First-principles data

We ran r2SCAN meta-GGA on Y2Sc2Sn2C (space group I4/mmm, no. 139) and found that its D(EF) is 0.042 per eV per atom.